Calculated properties

GGA-PBE gives F substituting for O in cubic BaSnO3 (Pm-3m) (1 in 24) a calculated occupied-unoccupied gap of 0.000 eV.

GGA-PBEsol gives Sb_i^{0} in AsIn3Sb2 (I-4m2, #119) (supercell of 30 atoms) a calculated occupied-unoccupied gap of 0.000 eV.